Within scalar-relativistic r2SCAN, an isolated pair of neutral Sn and Hg atoms (lowest electronic state found, spin-unrestricted) is found to have a difference between the numbers of majority- and minority-spin electrons at 2.6 Å of 2. Substitutional Cl on the Si site in FeSi-type RuSi (P2_13, no. 198) was studied in DD-RSH-CAM, where its nearest-neighbour distance d_NN of Cl (neighbour: Ru), charge +1 equals 2.26 Å, its magnitude of the Cl displacement from its lattice site for defect charge +1 equals 0.21 Å, its nearest-neighbour distance d_NN of Cl (neighbour: Ru), charge 0 equals 2.25 Å and its magnitude of the Cl displacement from its lattice site for defect charge 0 equals 0.24 Å.